DFT results

When KMo3S3 [P63/m, hexagonal] (wavelength: 633, thickness: 10) is calculated with PBEsol, the CIE 1976 colour parameter b* is -5, the C* is 6, the total solar absorptance of a smooth, flat surface is 62 %, the visible light transmission (VLT) at 10 nm film thickness is 30 %, the energy width of the hyperbolic regime is 0.42 eV and the absolute reflectance anisotropy between polarizations at 633 nm is 14 points.
When LuHf2Ru3Si3 [Amm2, orthorhombic] (wavelength: 633, thickness: 10) is calculated with r2SCAN+rVV10, the CIE 1976 colour parameter b* is 2, the C* is 2, the total solar absorptance of a smooth, flat surface is 46 %, the visible light transmission (VLT) at 10 nm film thickness is 21 %, the energy width of the hyperbolic regime is 0.72 eV and the absolute reflectance anisotropy between polarizations at 633 nm is 15 points.
We ran PBE on Y3H4O2 [I4/mmm, tetragonal] (wavelength: 633, thickness: 10) and found that its CIE 1976 colour parameter b* is -20, its C* is 20, its total solar absorptance of a smooth, flat surface is 71 %, its VLT of a 10 nm film is 93 % and its energy width of the hyperbolic regime is 0.00 eV.
When NaCd3Sn [I4/mmm] (wavelength: 1550, thickness: 10) is calculated with r2SCAN, the CIE 1976 colour parameter b* is -2, the C* is 2, the total solar absorptance of a smooth, flat surface is 34 %, the visible light transmission (VLT) at 10 nm film thickness is 15 %, the energy width of the hyperbolic regime is 0.00 eV and the absolute reflectance anisotropy between polarizations at 1550 nm is 18 points.
When Cs2AuC6 [P-3m1, trigonal] (wavelength: 633, thickness: 10) is calculated with PBE, the CIE 1976 colour parameter b* is -27, the C* is 27, the total solar absorptance of a smooth, flat surface is 64 %, the VLT of a 10 nm film is 93 % and the energy width of the hyperbolic regime is 0.41 eV.
We ran PBEsol on BaPbSn4 [P6/mmm, hexagonal] (wavelength: 800, thickness: 10) and found that its CIE 1976 colour parameter b* is 0.00, its C* is 1, its total solar absorptance of a smooth, flat surface is 27 %, its visible light transmission (VLT) at 10 nm film thickness is 15 %, its energy width of the hyperbolic regime is 0.00 eV and its absolute reflectance anisotropy between polarizations at 800 nm is 29 points.
When CaMgIn2 [Fm-3m, cubic] (wavelength: 555, thickness: 10) is calculated with PBEsol, the CIE 1976 colour parameter b* is 0.00, the C* is 17, the total solar absorptance of a smooth, flat surface is 23 %, the visible light transmission (VLT) at 10 nm film thickness is 39 %, the energy width of the hyperbolic regime is 0.00 eV and the absolute reflectance anisotropy between polarizations at 555 nm is 0 points.
We ran PBEsol on ScSn4 [Cmcm] (wavelength: 633, thickness: 10) and found that its CIE 1976 colour parameter b* is 2, its C* is 4, its total solar absorptance of a smooth, flat surface is 24 %, its visible light transmission (VLT) at 10 nm film thickness is 19 %, its energy width of the hyperbolic regime is 0.00 eV and its absolute reflectance anisotropy between polarizations at 633 nm is 2 points.